[r2SCAN+rVV10] amorphous HfO2 with 6.7 OH/nm², (tert-butyl)phosphine adsorbed, surface cell area 1.19 nm² (remark: one patch of a glass that a learned potential made): shortest distance from the molecule's P to the surface's Hf = 2.91 Å, net Bader charge of the adsorbed molecule = 0.07 e